Calculated properties

When the recoil ejection of HfBr from the surface of hydroxylated monoclinic HfO2(001), with 7.6 bridging OH per nm², then modified (OH replaced by Br: 5.7 per nm²) (kick along the outward normal to the group HfBr as a whole with ligands that it shared with its neighbours, which has 4 Hf-O, 1 Hf-Br and 1 Br-Hf bonds to the surface and whose Hf lies 2.67 Å below the highest atom, 1.06 nm² cell at 0 K, one trajectory after a recoil of 15.82 eV) is calculated with r2SCAN molecular dynamics (remark: may be off, as the trajectory didn't conserve energy well), the gain in potential energy (at 16.3 fs) is 1.70 eV, the gain in potential energy (at 31.3 fs) is 3.69 eV, the gain in potential energy (at 50.8 fs) is 5.51 eV, the gain in potential energy (at 71.8 fs) is 7.43 eV, the gain in potential energy (at 98.8 fs) is 9.50 eV and the gain in potential energy (at 128.8 fs) is 10.75 eV.
We ran r2SCAN molecular dynamics on the recoil ejection of SiH from the surface of bare p(2×2) buckled-dimer (100) surface of silicon modified by adding 0.8 HBr per square nanometer (kick along the outward normal to the group SiH as a whole, which has 3 Si-Si bonds to the surface and whose Si lies 2.02 Å below the highest atom, 1.18 nm² cell at 0 K, one trajectory after a recoil of 8.174 eV) and found that its gain in potential energy (at 100.93 fs) is 6.82 eV, its gain in potential energy (at 127.48 fs) is 6.67 eV, its gain in potential energy (at 161.19 fs) is 6.58 eV, its gain in potential energy (at 198.42 fs) is 7.00 eV and its gain in potential energy (at 260.73 fs) is 6.84 eV.